Calculated properties

orthorhombic Lu2RuO6 [Pbca, #61]
functional: r²SCAN
max. atomic moment: 0.84 μ_B
magnetization: 0.00 T
lowest energy among non-FM spin configurations, referenced to FM: -20 meV per magnetic atom

orthorhombic ScRuMoO6 [Cmm2, #35]
functional: r²SCAN
remark: the magnetic order is undecided
max. atomic moment: 1.02 μ_B
magnetization: 0.12 T
absolute DOS spin polarization at E_F: 42 %

cubic Au2ScRuO6 [Pn-3, #201]
functional: r²SCAN
max. atomic moment: 1.15 μ_B
magnetization: 0.20 T
absolute DOS spin polarization at E_F: 100 %
lowest energy among non-FM spin configurations, referenced to FM: 29 meV per magnetic atom

NaNbVI6 [P42/m]
functional: r²SCAN
max. atomic moment: 2.53 μ_B
magnetization: 0.18 T
lowest energy among non-FM spin configurations, referenced to FM: 2 meV per magnetic atom

orthorhombic NbFeB2 [Amm2, #38]
functional: GGA-PBEsol
max. atomic moment: 1.64 μ_B
magnetization: 0.52 T
absolute DOS spin polarization at E_F: 29 %
lowest energy among non-FM spin configurations, referenced to FM: 14 meV per magnetic atom

orthorhombic dicobalt arsenide [Pnma, #62]
functional: r²SCAN
max. atomic moment: 1.47 μ_B
magnetization: 0.00 T
absolute DOS spin polarization at E_F: 0.00 %
lowest energy among non-FM spin configurations, referenced to FM: -33 meV per magnetic atom

triclinic CoMoF5 [P-1, #2]
functional: r²SCAN+U
max. atomic moment: 2.56 μ_B
magnetization: 0.00 T
lowest energy among non-FM spin configurations, referenced to FM: -36.1 meV per magnetic atom

triclinic Cu3HgMnSbO6 [P1, #1]
functional: r²SCAN+U
max. atomic moment: 4.16 μ_B
magnetization: 0.00 T
lowest energy among non-FM spin configurations, referenced to FM: -4 meV per magnetic atom